Simulation summary

We ran PBEsol on orthorhombic WAg (space group Cmmm) (at 5 GPa) (remark: doubtful) and found that its lattice parameter a is 3.081 Å, its b is 4.292 Å, its cell length c is 4.744 Å and its longest center-to-vertex distance in the W coordination polyhedron is 3.199 Å.

We ran PBE on cubic V<sub>2</sub>Fe<sub>8</sub>Co<sub>13</sub>B<sub>6</sub> (space group Fm-3m) and found that its lattice parameter a is 10.47 Å.